* C10H12I2N2 (space group P-1): HSE06 hybrid DFT calculated minimum direct band gap 3.31 eV, calculated E<sub>g</sub> (with SOC) 3.06 eV, calculated SOC-corrected minimum direct gap 3.08 eV
* MnAu2I4 (space group I-42m): HSE06 hybrid DFT calculated minimum direct band gap 2.20 eV, calculated E<sub>g</sub> (with SOC) 2.02 eV
* AgCrF4 (space group Pmna): HSE06 hybrid DFT calculated minimum direct band gap 4.44 eV
* CaMo<sub>2</sub>O<sub>4</sub> (space group #63): HSE06 hybrid DFT calculated minimum direct band gap 2.89 eV